| Formula | Symmetry | Functional | Result |
|---|---|---|---|
| Rb$_{2}$HfS$_{4}$ | #61 | r2SCAN+rVV10 | mean Bader charge (Rb) 0.82 e; mean Bader charge (Hf) 2.21 e; mean Bader charge (S) -0.97 e |
| ZrFe$_{2}$Si$_{2}$ | #139 | r2SCAN meta-GGA | mean Bader charge (Zr) 1.58 e; mean Bader charge (Fe) 0.05 e; mean Bader charge (Si) -0.84 e |
| La2Ni2Cu3 | C2/m | r2SCAN meta-GGA | mean Bader charge (La) 1.25 e; mean Bader charge (Ni) -0.60 e; mean Bader charge (Cu) -0.44 e |
| CaSn$_{2}$S$_{4}$ | #62 | r2SCAN+rVV10 | mean Bader charge (Ca) 1.55 e; mean Bader charge (Sn) 1.36 e; mean Bader charge (S) -1.07 e |
| CaBi$_{4}$O$_{9}$ | #13 | r2SCAN meta-GGA | mean Bader charge (Ca) 1.63 e; mean Bader charge (Bi) 2.27 e; mean Bader charge (O) -1.19 e |
| LaHfFe$_{10}$ | #47 | r2SCAN meta-GGA | mean Bader charge (La) 1.28 e; mean Bader charge (Hf) 1.61 e; mean Bader charge (Fe) -0.29 e |
| BaAu3P | Cmcm | r2SCAN meta-GGA | mean Bader charge (Ba) 1.39 e; mean Bader charge (Au) -0.37 e; mean Bader charge (P) -0.29 e |
| C3H3F3LiNO3S | P21/c | r2SCAN+rVV10 | mean Bader charge (Li) 0.91 e; mean Bader charge (C) 0.97 e; mean Bader charge (O) -1.42 e; mean Bader charge (N) -1.40 e; mean Bader charge (H) 0.12 e; mean Bader charge (S) 3.51 e |
| Au$_{2}$GeP$_{2}$ | #12 | r2SCAN meta-GGA | mean Bader charge (Au) -0.11 e; mean Bader charge (Ge) 0.45 e; mean Bader charge (P) -0.12 e |
| Rb$_{4}$Ce$_{3}$ThS$_{8}$ | #166 | r2SCAN+rVV10 | mean Bader charge (Rb) 0.78 e; mean Bader charge (Ce) 1.83 e; mean Bader charge (Th) 2.30 e; mean Bader charge (S) -1.36 e |
| BaSrAu | #107 | r2SCAN+rVV10 | mean Bader charge (Ba) 0.89 e; mean Bader charge (Sr) 0.83 e; mean Bader charge (Au) -1.72 e |
| Mn$_{2}$NiAl | #119 | r2SCAN meta-GGA | mean Bader charge (Mn) -0.02 e; mean Bader charge (Ni) -1.19 e; mean Bader charge (Al) 1.23 e |
| NaMgGa(SO$_{4}$)$_{3}$ | #161 | r2SCAN meta-GGA | mean Bader charge (Na) 0.91 e; mean Bader charge (Mg) 1.80 e; mean Bader charge (Ga) 2.17 e; mean Bader charge (S) 4.16 e; mean Bader charge (O) -1.45 e |
| Ni$_{2}$RuCu | #123 | r2SCAN meta-GGA | mean Bader charge (Ni) 0.00 e; mean Bader charge (Ru) -0.01 e; mean Bader charge (Cu) 0.01 e |
| ThIrBC | P4/nmm | r2SCAN meta-GGA | mean Bader charge (Th) 2.14 e; mean Bader charge (Ir) -0.71 e; mean Bader charge (B) 0.73 e; mean Bader charge (C) -2.16 e |
| ZnF2 | Pbcn | r2SCAN meta-GGA | mean Bader charge (Zn) 1.53 e; mean Bader charge (F) -0.77 e |
| Nb$_{3}$WMo | #12 | r2SCAN meta-GGA | mean Bader charge (Nb) 0.47 e; mean Bader charge (W) -0.84 e; mean Bader charge (Mo) -0.56 e |
| La$_{4}$BiSb$_{2}$N$_{2}$ | #12 | r2SCAN+rVV10 | mean Bader charge (La) 1.67 e; mean Bader charge (Bi) -0.76 e; mean Bader charge (Sb) -1.28 e; mean Bader charge (N) -1.68 e |
| Rb$_{4}$Fe$_{3}$F$_{12}$ | #12 | r2SCAN+U | mean Bader charge (Rb) 0.91 e; mean Bader charge (Fe) 1.94 e; mean Bader charge (F) -0.79 e |
| NiRh$_{2}$S$_{4}$ | #227 | r2SCAN meta-GGA | mean Bader charge (Ni) 0.58 e; mean Bader charge (Rh) 0.60 e; mean Bader charge (S) -0.44 e |
| RhPS$_{4}$ | #2 | r2SCAN+rVV10 | mean Bader charge (Rh) 0.61 e; mean Bader charge (P) 1.60 e; mean Bader charge (S) -0.55 e |
| Li$_{3}$Sc$_{3}$SnGe$_{2}$ | #189 | r2SCAN meta-GGA | mean Bader charge (Li) 0.83 e; mean Bader charge (Sc) 1.50 e; mean Bader charge (Sn) -2.39 e; mean Bader charge (Ge) -2.29 e |
| Eu(BH$_{4}$)$_{2}$ | #60 | r2SCAN meta-GGA | mean Bader charge (Eu) 1.60 e; mean Bader charge (B) 1.77 e; mean Bader charge (H) -0.64 e |
| Ca$_{2}$Cu$_{3}$In$_{5}$ | #36 | r2SCAN meta-GGA | mean Bader charge (Ca) 1.35 e; mean Bader charge (Cu) -0.61 e; mean Bader charge (In) -0.17 e |
| LuTiSi | #129 | r2SCAN meta-GGA | mean Bader charge (Lu) 1.47 e; mean Bader charge (Ti) 0.82 e; mean Bader charge (Si) -2.29 e |
| Ra$_{2}$SrN$_{2}$ | #164 | r2SCAN+rVV10 | mean Bader charge (Ra) 1.06 e; mean Bader charge (Sr) 1.47 e; mean Bader charge (N) -1.80 e |
| HfCuAl$_{2}$ | #63 | r2SCAN meta-GGA | mean Bader charge (Hf) 1.28 e; mean Bader charge (Cu) -2.40 e; mean Bader charge (Al) 0.56 e |
| Ba2YB18 | P4/mmm | r2SCAN meta-GGA | mean Bader charge (Ba) 1.40 e; mean Bader charge (Y) 1.99 e; mean Bader charge (B) -0.27 e |
| Ac$_{2}$HgPuO$_{8}$ | #10 | r2SCAN meta-GGA | mean Bader charge (Hg) 0.96 e; mean Bader charge (Ac) 2.36 e; mean Bader charge (Pu) 2.80 e; mean Bader charge (O) -1.06 e |
| Ca$_{3}$Ga$_{4}$Ge$_{6}$ | #12 | r2SCAN meta-GGA | mean Bader charge (Ca) 1.40 e; mean Bader charge (Ga) 0.09 e; mean Bader charge (Ge) -0.76 e |
| Ra$_{2}$CdGe$_{2}$O$_{7}$ | #113 | r2SCAN meta-GGA | mean Bader charge (Ra) 1.69 e; mean Bader charge (Cd) 1.28 e; mean Bader charge (Ge) 2.40 e; mean Bader charge (O) -1.35 e |
| CeRuSi | P4/nmm | r2SCAN meta-GGA | mean Bader charge (Ce) 1.24 e; mean Bader charge (Ru) -0.97 e; mean Bader charge (Si) -0.28 e |